GW (G₀W₀@PBE) gives trigonal HfAsI (P3m1) (under biaxial strain of +1% in the (0001) plane) a calculated band gap of 1.79 eV. SCAN gives orthorhombic ordered Ge0.5Si0.5O2 (Cmmm) a volume of 8.6 Å³/atom. r²SCAN gives hexagonal CdTe a bulk modulus of 40 GPa. In the lab, CdTe (4-coordinated) shows a bulk modulus of 42 GPa. r²SCAN predicts that tetragonal Th2Al (I4/mcm) has a lowest optical phonon at the zone centre (negative if imaginary) of 73.22 cm⁻¹. MACE-MPA-0 (machine-learned potential) predicts that tetragonal Ba2MnCrO6 (P4/mmm) has a volume of 13.1 Å³/atom. PET-OMat-S (machine-learned potential) predicts that SnGeSi14 (P-42m) has an energy of formation of 0.04 eV/atom. GGA-PBEsol predicts that orthorhombic ZrO2 (Pca21) (under biaxial strain of -0.5% in the (001) plane) has a hole mass (harmonic mean over directions) of 1.990 m_e, an energy relative to the unstrained cell of 0.812 meV/atom and a mean in-plane stress, positive in tension of -2.268 GPa. PBE+D3(BJ) gives rhombohedral CaCl2 (R-3m) a mean electron mass of 0.93 m_e. r2SCAN+D3(BJ) predicts that Ag5PS4I2 (Amm2) (-1% biaxial strain in the (001) plane) has an energy relative to the unstrained cell of 0.700 meV/atom and a mean in-plane stress, positive in tension of -0.468 GPa. GGA-PBEsol predicts that orthorhombic TiTaAl2 (Pmmm) has a lattice constant a of 2.813 Å, a lattice constant b of 4.061 Å, a lattice constant c of 5.614 Å, a density of 7.321 g/cm³ and a mean distance to the nearest neighbour of 2.797 Å. GGA-PBEsol gives trigonal ordered CdSe0.75Te0.25 (P3m1) (remark: doubtful: the gap is so narrow that the bands may be crossed or inverted) a calculated band gap of 0.05 eV. GGA-PBE gives orthorhombic ordered Ta0.75Nb0.25C (Pmmm) (+0.75% uniaxial strain parallel to [001]) (remark: doubtful: the k-mesh, or the interpolation on it, may be too coarse) a density of states within about 0.2 eV of the Fermi level of 0.317 states/eV per atom.